TASK gives interstitial O near the interface of amorphous La2O3 on amorphous SiO2 (3.3 Å into the amorphous La2O3 from interface 1, bonded to 3 La + 1 O at charge 0, bonded to 4 La at charge -2) (remark: one site in one model; a metastable level in HSE06; the defect moves or rebonds away from this site; not converged with the cell's size; the same calculation in HSE06 missed its lab check) a transition level above valence band of amorphous La2O3 (-1/-2) of 0.41 eV.